Computed values

H12N8NiO6 (No. 165)
functional: r2SCAN+rVV10
electron eff. mass (ab plane): 7.0 mₑ
electron effective mass along c: 11 mₑ

CaPdSn4 (No. 11), 119Sn Mössbauer spectroscopy
functional: DFT-r2SCAN
mean isomer shift δ with respect to CaSnO3 or SnO2: 2.41 mm/s

IrNa6O6 (No. 148)
functional: DFT-HSE06
calculated minimum direct energy gap: 2.40 eV

AlInMg4Pd2 (No. 187)
functional: DFT-r2SCAN
Pd 4d projected DOS at the Fermi level (states/eV per Pd atom): 0.12
In 5s projected DOS at the Fermi level (states/eV per In atom): 0.052
In 5p projected DOS at the Fermi level (states/eV per In atom): 0.69
Al 3p projected DOS at the Fermi level (states/eV per Al atom): 0.67

CaCoO7P2 (No. 14)
functional: r2SCAN+U
splitting between the top valence band and the next same-spin band: 0.00 eV

CuTa2S6 (C2/m)
functional: r2SCAN+rVV10
electronic density of states at the Fermi level N(EF): 0.37 per eV per atom

CuH12N4O8Re2 (No. 2)
functional: r2SCAN+rVV10 shifted to the HSE06 gap
long-wavelength refractive index: 1.79
clamped-ion dielectric permittivity ε(∞): 3.19
n(589 nm): 1.82
long-wavelength refractive-index anisotropy: 0.019
optical anisotropy Δn (589 nm): 0.025
Abbe number: 33

C18H26CuN4O4S2 (No. 2)
functional: r2SCAN+rVV10 shifted to the HSE06 gap
index of refraction at 589 nm along a principal axis tilted 27° from b: 1.61
589 nm refractive index along an indicatrix axis inclined at 35° to a: 1.76
n(589 nm) at 36° from c: 1.81

AgCu2F9K3 (No. 2)
functional: r2SCAN+U
Ag-site Vzz: -15.2 ×10²¹ V/m²
EFG asymmetry parameter η at the Ag site: 0.15
Cu-site Vzz: 25.3 ×10²¹ V/m²
EFG asymmetry parameter η at the Cu site: 0.56
Cu quadrupolar coupling constant CQ (absolute value): 135 MHz
highest Cu NQR frequency: 70.8 MHz

ordered SrI0.5Cl1.5 (No. 38)
functional: r2SCAN+rVV10
mean net atomic charge of Sr from Bader analysis: 1.62 e
mean net atomic charge of I from Bader analysis: -0.76 e
mean net atomic charge of Cl from Bader analysis: -0.83 e

CoSn (No. 62)
functional: DFT-r2SCAN
Co spin moment magnitude (with SOC): 1.31 μ_B

Ir2ScZn (No. 123)
functional: DFT-r2SCAN
average volume per atom: 14.9 Å³/atom